When amorphous Si–Y–Al–O–N (32.6 at.% Si, 5.6 at.% Y, 2 at.% Al, 26.3 at.% O and 33.5 at.% N) is calculated with r2SCAN with HSE06's shift (remark: a learned potential made the glass), the computed Tauc band gap is 4.653 eV and the n at 633 nm is 1.880. When amorphous Hf–La–O–N (21.9 at.% Hf, 19.4 at.% La, 29.9 at.% O and 28.7 at.% N) is calculated with r2SCAN with HSE06's shift (remark: a learned potential made the glass), the computed Tauc band gap is 3.100 eV and the n at 633 nm is 2.430. We ran r2SCAN with HSE06's shift on amorphous Si25.1Li7.5Mg6.7O60.7 (remark: a learned potential made the glass) and found that its computed Tauc band gap is 6.383 eV and its n at 633 nm is 1.526. When amorphous Si–Al–O–N (22.9 at.% Si, 15.3 at.% Al, 48.2 at.% O and 13.6 at.% N) is calculated with r2SCAN with HSE06's shift (remark: a learned potential made the glass), the computed Tauc band gap is 5.751 eV and the n at 633 nm is 1.686. When amorphous Hf74Si26 oxide is calculated with r2SCAN with HSE06's shift (remark: a learned potential made the glass), the computed Tauc band gap is 5.720 eV and the n at 633 nm is 1.929. We ran r2SCAN with HSE06's shift on amorphous GeSiSe (atomic ratio Ge:Si:Se = 8:34:58) (remark: a learned potential made the glass; this method failed a lab check: Tauc gap, between like materials) and found that its computed Tauc band gap is 2.130 eV. We ran r2SCAN with HSE06's shift on amorphous Zr81Hf19 oxide (remark: a learned potential made the glass) and found that its computed Tauc band gap is 5.178 eV and its n at 633 nm is 2.178. We ran r2SCAN with HSE06's shift on amorphous Sn19.2Ga13.1Si3.2O64.5 (remark: a learned potential made the glass) and found that its computed Tauc band gap is 2.673 eV and its n at 633 nm is 1.970. We ran r2SCAN with HSE06's shift on amorphous GeAsSe (atomic ratio Ge:As:Se = 16:11:73) (remark: a learned potential made the glass; this method failed a lab check: Tauc gap, between like materials) and found that its computed Tauc band gap is 1.639 eV. When amorphous La14.2Hf8.3Nb6.2Ti5.9O65.3 is calculated with r2SCAN with HSE06's shift (remark: a learned potential made the glass), the computed Tauc band gap is 4.512 eV and the n at 633 nm is 2.128. When amorphous Al25.1Hf12.4O62.5 is calculated with r2SCAN with HSE06's shift (remark: a learned potential made the glass), the computed Tauc band gap is 5.893 eV and the n at 633 nm is 1.842. When amorphous Al28Ti8.4La1.9O61.7 is calculated with r2SCAN with HSE06's shift (remark: a learned potential made the glass), the computed Tauc band gap is 4.502 eV and the n at 633 nm is 1.842. When amorphous Hf–La–Si–O–N (22.7 at.% Hf, 8.1 at.% La, 5.9 at.% Si, 51.3 at.% O and 12 at.% N) is calculated with r2SCAN with HSE06's shift (remark: a learned potential made the glass), the computed Tauc band gap is 3.986 eV and the n at 633 nm is 2.128. We ran r2SCAN with HSE06's shift on amorphous La13.9Hf9.5Si7Al6.2O63.3 (remark: a learned potential made the glass) and found that its computed Tauc band gap is 5.813 eV and its n at 633 nm is 1.901. We ran r2SCAN with HSE06's shift on amorphous GeTeSe (atomic ratio Ge:Te:Se = 31:37:32) (remark: a learned potential made the glass; this method failed a lab check: Tauc gap, between like materials) and found that its computed Tauc band gap is 0.776 eV. We ran r2SCAN with HSE06's shift on amorphous Al17Si11.9Hf7.2O63.8 (remark: a learned potential made the glass) and found that its computed Tauc band gap is 6.187 eV and its n at 633 nm is 1.697. We ran r2SCAN with HSE06's shift on amorphous Hf21Si12.3O66.7 (remark: a learned potential made the glass) and found that its computed Tauc band gap is 5.725 eV and its n at 633 nm is 1.859. When amorphous Si19.9Hf10.1Pb4.9O65 is calculated with r2SCAN with HSE06's shift (remark: a learned potential made the glass), the computed Tauc band gap is 5.070 eV and the n at 633 nm is 1.758. When amorphous Ti31Zn3.4O65.5 is calculated with r2SCAN with HSE06's shift (remark: a learned potential made the glass), the computed Tauc band gap is 4.060 eV and the n at 633 nm is 2.418. When amorphous Sn23.2In5.1Ge4.1Si1.7O65.8 is calculated with r2SCAN with HSE06's shift (remark: a learned potential made the glass), the computed Tauc band gap is 2.489 eV and the n at 633 nm is 2.028. When amorphous Hf16.8Al9.8Si8.4O65 is calculated with r2SCAN with HSE06's shift (remark: a learned potential made the glass), the computed Tauc band gap is 5.784 eV and the n at 633 nm is 1.851. When amorphous Si23.1Ge6.8B4.1O66 is calculated with r2SCAN with HSE06's shift (remark: a learned potential made the glass), the computed Tauc band gap is 6.632 eV and the n at 633 nm is 1.485. When amorphous Hf61Zr39 oxide is calculated with r2SCAN with HSE06's shift (remark: a learned potential made the glass), the computed Tauc band gap is 5.187 eV and the n at 633 nm is 2.140. We ran r2SCAN with HSE06's shift on amorphous Al–Y–Hf–O–N (24.2 at.% Al, 12.5 at.% Y, 5 at.% Hf, 44.2 at.% O and 14 at.% N) (remark: a learned potential made the glass) and found that its computed Tauc band gap is 4.519 eV and its n at 633 nm is 1.953.